- AlH(CH$_{3}$)$_{2}$ adsorbate on Ni$_{2}$Al$_{3}$(10$\bar{1}$1), Al-terminated: RPBE//rev-vdW-DF2 (remark: the same calculation in rev-vdW-DF2 missed its lab check on binding energies) adsorption free energy in the harmonic approximation at 200 °C and 10 Pa -0.03 eV, adsorption free energy in the harmonic approximation at 300 °C and 10 Pa 0.22 eV, adsorption free energy in the harmonic approximation at 400 °C and 10 Pa 0.48 eV